DFT results

## ThPa2Te3 [Cmcm, No. 63]
vdW-DF-cx results
volume per atom: 27 Å^3/atom

## TaNbMoSi6 [P3112, No. 151]
r2SCAN, with independent particles results
imaginary refractive index k of the film at 365 nm: 2.43
refractive index n of the film at 365 nm: 4.07

## NiGeO3 [R-3, No. 148], temperature: 300, grain: 20
r2SCAN+U results
four-phonon contribution to the total scattering rate of heat-carrying phonons at 300 K (BTE, r2SCAN+U): 3.0 %
Λ50 (r2SCAN+U phonon BTE, 300 K): 72.9 nm

## Mg3Sb2(110) surface [I41/acd, No. 142]
r²SCAN results
surface formation energy: 0.5 J m⁻²

## CaV3O8 [P21/m, No. 11]
r2SCAN+U results
calculated band gap: 0.3 eV

## RbCdCl3 [Pnma, No. 62]
HSE06 results
calculated smallest valence-to-conduction band separation at the same k-point: 5.23 eV

## PtGaSnIrS2 [P21]
HSE06 results
calculated smallest valence-to-conduction band separation at the same k-point: 1.31 eV
density ρ: 9.85 g/cm3
energy above the lowest-energy combination of other phases: 126 meV/atom

## CsRb3Ir4Ta4O24 [P312, No. 149]
r²SCAN results
G: 22 GPa
tensile modulus: 57 GPa

## 3C-SiC [F-43m, No. 216], carriers: holes
PBEsol, with HSE06's band energies results
hole mobility along the highest-mobility axis (full matrix elements): 180 cm²/(V s)
weighted hole mobility μ(m*_DOS/me)^(3/2): 860 cm²/(V s)
hole momentum relaxation time: 71 fs
magnitude of the thermoelectric power α for hole doping of 10¹⁸ cm⁻³ within that model: 590 μV K⁻¹
acoustic-phonon contribution to the hole resistivity, to the nearest 5%: 70 %
HSE06 valence-band density-of-states mass: 2.82 m0

## Ba3Al2ThO8 [P21/c, No. 14]
r²SCAN results
volume per atom: 17 Å^3/atom

## Zr2BeBN [R3m, No. 160]
r²SCAN results
G: 176 GPa
tensile modulus: 414 GPa

## ZnGe2F6 [P-3]
HSE06, on the structure from r2SCAN, of the electrons alone, at long wavelengths results
HSE06 birefringence: 0.006
index of refraction calculated with HSE06: 1.551

## TmMn6GaGe5 [Cmm2]
r²SCAN results
remark: 4f moments left out
magnetization M: 0.0 Bohr magnetons per atom

## Al3CrO6 [R3]
r²SCAN results
volume per atom: 9 Å^3/atom

## Li3Sn3S8 [R-3m, No. 166]
r2SCAN+rVV10 results
volume per atom: 21 Å^3/atom

## Rh4Pd6CdSi5(100) surface [Pm, No. 6]
PBEsol results
surface formation energy: 1.7 J m⁻²

## Sc3Cu3Sb4 [I-43d, No. 220]
HSE06 results
calculated band gap: 0.6 eV

## Li5Cu2Si2 [P-3m1, No. 164]
r²SCAN results
volume per atom: 13 Å^3/atom

## RuTe2 [Pnnm, No. 58], temperature: 300, grain: 50
Boltzmann equation in PET-MAD, on a structure that the potential relaxed and DFT didn't results
relative coherence contribution to the lattice thermal conductivity at 300 K (BTE, machine-learned potential): 0.29 %
τ_4ph⁻¹/τ_tot⁻¹ for heat-carrying phonons at T = 300 K (machine-learned potential, Boltzmann equation): 6.6 %
Λ at κ_cum/κL = 0.5 (MLP-based phonon BTE, 300 K): 54.9 nm
300 K lattice thermal conductivity (LTC) along a from the Peierls–Boltzmann equation using a machine-learned potential: 17.74 W/m-K
lattice thermal conductivity κb at 300 K from BTE calculations with an ML potential: 18.00 W/m-K
κph ∥ c (300 K, BTE, ML potential): 21.75 W/m-K

## RbCu3Se2 [C2/m, No. 12]
r2SCAN+rVV10 results
G: 18 GPa
tensile modulus: 48 GPa

## CdZnSb2 [Pca21], temperature: 600, bands: hse06, carriers: holes, doping: 19
AMSET without the carriers' screening of phonons (r2SCAN's bands fitted to HSE06's, with spin-orbit coupling) results
AMSET thermopower at 600 K for 10¹⁹ cm⁻³ hole doping: 253 μV K⁻¹
AMSET power factor S²σ at optimal hole doping at 600 K: 14.6 μW/(cm K²)
AMSET best-axis power factor S²σ at optimal hole doping at 600 K: 21.6 μW/(cm K²)
ratio of the maximum p-type power factor along the best axis to the worst-axis power factor at the same carrier concentration (AMSET, 600 K): 2.4
peak p-type ZT at 600 K with an assumed lattice thermal conductivity: 0.57

## chalcopyrite ZnSnP2 [I-42d], start: r²SCAN
G0W0@r2SCAN results
ΔEg (direct minus fundamental, G0W0 from r²SCAN): 0.00 eV

## As2Te2Se [P21/c, No. 14], temperature: 600, bands: hse06, carriers: electrons, doping: 19
AMSET without the carriers' screening of phonons (r2SCAN's bands fitted to HSE06's, with spin-orbit coupling) results
maximum n-type power factor at 600 K (AMSET): 21.4 μW/(cm K²)
AMSET power factor at 600 K and optimal electron doping along the most favourable axis: 29.2 μW/(cm K²)
AMSET n-type PF_best/PF_worst at 600 K and the optimal doping for the best axis: 1.9
ZT at optimal n-type doping (T = 600 K, assumed κL): 0.88

## Na2PdH2 [I4/mmm, No. 139]
r2SCAN+rVV10 results
volume per atom: 14 Å^3/atom